DFT results

We ran RPBE on a Σ5 (210)[001] symmetric tilt boundary in fcc Cu containing interstitial B (one B atom per 0.14 nm² of boundary, pulled along its normal at 0 K with the lateral lattice held, 30-site bicrystal 3.6 Å across at its narrowest with boundaries 12 Å apart) (remark: not checked against measurements; usually a few % past an instability) and found that its maximum normal stress in a first-principles tensile test is 16.4 GPa.